DFT results

Calculations on an indium-vacancy complex (VGe–InGe) in germanium (at the measured lattice, charge 0, spin 1/2, about C2h symmetry, nucleus: Ge with 4 Ge at 2.45 to 2.46 Å, 6.34 Å from the atom with the most spin, mean of 2 alike) with r2SCAN on HSE06 geometries (remark: probably depends on the cell's size; sensitive to the k-mesh; the isotropic part lacks core polarization) yield an isotropic ⁷³Ge hyperfine coupling a of -6.72 MHz and an axial ⁷³Ge hyperfine coupling b (A∥ = a + 2b) of -0.17 MHz.